Simulation summary

| Compound | System | Functional | Remark | Result |
|---|---|---|---|---|
| Si(100)-(2×1) with the dangling bond of every dimer atom saturated by one H | Cl atom (in ClMoO2; bonded to Mo) of the adsorbed product of the step Si-H* + MoO2Cl2 → Si-MoO2Cl* + HCl, adsorbate coverage of 0.85 per nm² | r2SCAN ΔSCF on r2SCAN+rVV10 geometries | its lab check passed, but had no case like this; the product may have lower forms; less sure, as electrons probably drifted into a level that the hole pulls down | core-level Cl 2p3/2 binding energy (from the vacuum level of the adsorbate-free surface, calibrated to one measured line) 203.99 eV |
| hydroxylated bixbyite In2O3(111), with 3.4 bridging OH per nm² | Cl atom (in ClMoO2; bonded to Mo) of the adsorbed product of the step O-H* + MoO2Cl2 → O-MoO2Cl* + HCl, coverage 0.56 per nm² | PBEsol ΔSCF on r2SCAN+rVV10 geometries | its lab check passed, but had no case like this; the product may have lower forms | core-level Cl 2p3/2 binding energy (from the vacuum level of the adsorbate-free surface, calibrated to one measured line) 204.62 eV |
| Ir(111), with a quarter layer of O in fcc hollows (2×2) | Cl atom (bonded to Ta; Cl-Ta 2.34 Å) of intact adsorbed TaCl5, coverage 0.98 per nm² | RPBE ΔSCF on r2SCAN+rVV10 geometries | its lab check passed, but had no case like this; at best metastable, as a reacted form is lower; a bond of the surface opens | core-level Cl 2p3/2 binding energy (from the Fermi level, calibrated to one measured line) 197.60 eV |
| hydroxylated alpha-phase Al2O3 (0001) with 15.3 × 10¹⁴ bridging OH groups per cm² | Cl atom (in C3H7Cl2Si; bonded to Si; accepting an H bond from O; one of 2 alike) of the adsorbed product of the step O-H* + Si(nPr)Cl3 → O-Si(nPr)Cl2* + HCl, adsorbate coverage of 0.73 per nm² | HSE06 ΔSCF on r2SCAN+rVV10 geometries | its lab check passed, but had no case like this; the product may have lower forms | core-level Cl 2p3/2 binding energy (from the vacuum level of the adsorbate-free surface, calibrated to one measured line) 203.91 eV |
| bare CoSi2(111), ending in a Si-Co-Si trilayer | Cl atom (bonded to Si and Co of the surface) of reacted InCl3 (split into Cl2In (on Co and Si) and Cl (on Co and Si)), coverage 0.91 per nm² | r2SCAN ΔSCF on r2SCAN+rVV10 geometries | its lab check passed, but had no case like this; other products may be lower | core-level Cl 2p3/2 binding energy (from the Fermi level, calibrated to one measured line) 198.78 eV |
| clean Pd(111) | Cl atom (in ClMoO2; bonded to Mo, and to Pd of the surface) of the adsorbed product of the step MoO2Cl2 → MoO2Cl* + Cl*, adsorbate coverage of 0.95 per nm² | PBEsol ΔSCF on r2SCAN+rVV10 geometries | its lab check passed, but had no case like this; the product may have lower forms | core-level Cl 2p3/2 binding energy (from the Fermi level, calibrated to one measured line) 198.48 eV |
| clean monoclinic HfO2(-111) surface | Cl atom (bonded to Si, and to Hf of the surface; one of 2 alike) of intact adsorbed SiCl4, adsorbate coverage of 0.76 per nm² | PBEsol ΔSCF on r2SCAN+rVV10 geometries | its lab check passed, but had no case like this; at best metastable, as a reacted form is lower | core-level Cl 2p3/2 binding energy (from the vacuum level of the adsorbate-free surface, calibrated to one measured line) 204.43 eV |
| bare (110) face of RuAl | Cl atom (bonded to Al and 2 Ru of the surface; one of 3 alike) of reacted Si2Cl6 (split into Cl3Si2 (on Ru) and 3 × Cl (on Al and Ru)), adsorbate coverage of 1.00 per nm² | r2SCAN ΔSCF on r2SCAN+rVV10 geometries | its lab check passed, but had no case like this; other products may be lower | core-level Cl 2p3/2 binding energy (from the Fermi level, calibrated to one measured line) 198.99 eV |
| bare Co(0001) | Cl atom (bonded to 3 Co of the surface; one of 2 alike) of the adsorbed product of the step MoO2Cl* → MoO2* + Cl* (earlier: MoO2Cl2 dissociates at its bond to Cl), coverage 1.19 per nm² | r2SCAN ΔSCF on r2SCAN+rVV10 geometries | its lab check passed, but had no case like this; the product may have lower forms | core-level Cl 2p3/2 binding energy (from the Fermi level, calibrated to one measured line) 198.60 eV |
| bare C54-phase TiSi2(001) | Cl atom (bonded to Si, and to Ti of the surface; one of 2 alike) of intact adsorbed SiCl4, adsorbate coverage of 0.64 per nm² | RPBE ΔSCF on r2SCAN+rVV10 geometries | its lab check passed, but had no case like this; the thin slab distorts; the surface is metastable, as it has a lower form; at best metastable, as a reacted form is lower | core-level Cl 2p3/2 binding energy (from the Fermi level, calibrated to one measured line) 200.86 eV |
| amorphous InGaZnO4 with 6.9 OH per nm² | Cl atom (bonded to B, and to Zn of the surface) of intact adsorbed BCl3, coverage 0.86 per nm² | HSE06 ΔSCF on r2SCAN+rVV10 geometries | its lab check passed, but had no case like this; one small patch, and a learned potential made the glass; the surface is metastable, as it has a lower form; a bond of the surface opens | core-level Cl 2p3/2 binding energy (from the vacuum level of the adsorbate-free surface, calibrated to one measured line) 204.04 eV |
| clean wurtzite ZnO(10-10) | Cl atom (bonded to 2 Zn of the surface) of the adsorbed product of the step MoO2Cl2 → MoO2Cl* + Cl*, adsorbate coverage of 0.75 per nm² | r2SCAN ΔSCF on r2SCAN+rVV10 geometries | its lab check passed, but had no case like this; the product may have lower forms | core-level Cl 2p3/2 binding energy (from the vacuum level of the adsorbate-free surface, calibrated to one measured line) 203.80 eV |
| amorphous SiO2 with 4.1 OH per nm² | Cl atom (in Cl2HOSi; bonded to Si; one of 2 alike) of the adsorbed product of the step O-SiCl3* + H2O → O-SiCl2(OH)* + HCl (earlier: SiCl4 binds at O-H and loses Cl as HCl), coverage 0.69 per nm² | HSE06 ΔSCF on r2SCAN+rVV10 geometries | its lab check passed, but had no case like this; one small patch, and a learned potential made the glass; the surface is metastable, as it has a lower form; the product may have lower forms | core-level Cl 2p3/2 binding energy (from the vacuum level of the adsorbate-free surface, calibrated to one measured line) 205.94 eV |
| β-Si3N4(0001) surface with 6.0 NH2 and 6.0 NH groups per nm² | Cl atom (bonded to 3 F, and to N of the surface) of intact adsorbed ClF3, adsorbate coverage of 0.67 per nm² | PBEsol ΔSCF on r2SCAN+rVV10 geometries | its lab check passed, but had no case like this; at best metastable, as a reacted form is lower; less sure, as electrons probably drifted into a level that the hole pulls down | core-level Cl 2p3/2 binding energy (from the vacuum level of the adsorbate-free surface, calibrated to one measured line) 206.90 eV |
| (2×2)-O/Ru(0001) (0.25 ML, hcp hollow) | Cl atom (in Cl2Si; bonded to Si) of reacted SiHCl3 (split into Cl2Si (on O and Ru), H (on Ru) and Cl (on Ru)), adsorbate coverage of 0.99 per nm² | r2SCAN ΔSCF on r2SCAN+rVV10 geometries | its lab check passed, but had no case like this; other products may be lower | core-level Cl 2p3/2 binding energy (from the Fermi level, calibrated to one measured line) 198.75 eV |
| amorphous Al2O3 between W(110) electrodes with 6.2 more O per nm² | added Cl atom (bonded to 2 W at 2.38 to 2.41 Å and 1 Al at 2.55 Å; 1.8 Å into the amorphous Al2O3 from the electrode's outer plane) at Cl on O's site (1.8 Å into the amorphous Al2O3 from the electrode's outer plane) in a stack | r2SCAN ΔSCF | atoms' shifts narrowly missed their lab check; one small model of the interface; the stack has a lower, rebuilt form; includes a wider rearrangement of the stack; atoms move off their sites; the oxide's binding energies are probably too high | core-level Cl 2p3/2 binding energy (from the Fermi level, calibrated to one measured line) 199.62 eV |